- Ti3Ni2Pd2P4 (Pm, monoclinic): r²SCAN average Bader volume of Ti 9.7 Å^3, average Bader volume of Ni 11.5 Å^3, average Bader volume of Pd 16.7 Å^3, average Bader volume of P 17.8 Å^3
- Ba4GeSI2 (P2/m): r2SCAN+rVV10 average Bader volume of Ba 30.9 Å^3, average Bader volume of Ge 50.2 Å^3, average Bader volume of S 39.6 Å^3, average Bader volume of I 54.8 Å^3
- Rb3AsBr6 (P2_1/c, monoclinic): r2SCAN+rVV10 average Bader volume of Rb 29.1 Å^3, average Bader volume of As 15.8 Å^3, average Bader volume of Br 42.2 Å^3
- CaPt2Ge2 (C2/m, monoclinic): r²SCAN average Bader volume of Ca 13.6 Å^3, average Bader volume of Pt 23.4 Å^3, average Bader volume of Ge 17.6 Å^3
- Ag2Au5Zn2In (P4/mbm, tetragonal): r²SCAN average Bader volume of Ag 18.0 Å^3, average Bader volume of Au 20.6 Å^3, average Bader volume of Zn 11.6 Å^3, average Bader volume of In 16.6 Å^3
- NiRh4Ge2 (R-3m, rhombohedral): r²SCAN average Bader volume of Ni 9.6 Å^3, average Bader volume of Rh 16.2 Å^3, average Bader volume of Ge 12.2 Å^3
- CdC6O4Cl2·3H2O (C2/c, monoclinic): r2SCAN+rVV10 average Bader volume of Cd 15.1 Å^3, average Bader volume of H 1.9 Å^3, average Bader volume of C 7.6 Å^3, average Bader volume of O 16.3 Å^3, average Bader volume of Cl 26.6 Å^3
- TlCr2SnO8 (C2/m): r2SCAN+U average Bader volume of Tl 29.4 Å^3, average Bader volume of Cr 7.6 Å^3, average Bader volume of Sn 9.9 Å^3, average Bader volume of O 16.6 Å^3
- LiSrLaS3 (Pnma, orthorhombic): r²SCAN average Bader volume of Li 3.2 Å^3, average Bader volume of Sr 19.1 Å^3, average Bader volume of La 21.0 Å^3, average Bader volume of S 31.4 Å^3
- Hf3Ti (Imm2, orthorhombic): r²SCAN average Bader volume of Hf 22.9 Å^3, average Bader volume of Ti 15.9 Å^3
- LiTl4Np3Te8 (R-3m, rhombohedral): r2SCAN+rVV10 average Bader volume of Li 4.5 Å^3, average Bader volume of Tl 31.7 Å^3, average Bader volume of Np 23.2 Å^3, average Bader volume of Te 43.0 Å^3
- Rb2PtCl4F2 (I4/mmm, tetragonal): r2SCAN+rVV10 average Bader volume of Rb 26.5 Å^3, average Bader volume of Pt 13.4 Å^3, average Bader volume of Cl 28.4 Å^3, average Bader volume of F 17.5 Å^3
- Ca8PtSn2 (C2/m, monoclinic): r²SCAN average Bader volume of Ca 18.4 Å^3, average Bader volume of Pt 67.4 Å^3, average Bader volume of Sn 62.7 Å^3
- RbBeCl3 (Cmc21): r2SCAN+rVV10 average Bader volume of Rb 28.1 Å^3, average Bader volume of Be 1.8 Å^3, average Bader volume of Cl 31.9 Å^3
- La4SnSbS2 (P2/m, monoclinic): r2SCAN+rVV10 average Bader volume of La 24.0 Å^3, average Bader volume of Sn 42.0 Å^3, average Bader volume of Sb 42.0 Å^3, average Bader volume of S 30.7 Å^3
- Ti3Nb2Ga (P-3m1): r²SCAN average Bader volume of Ti 12.3 Å^3, average Bader volume of Nb 21.9 Å^3, average Bader volume of Ga 20.9 Å^3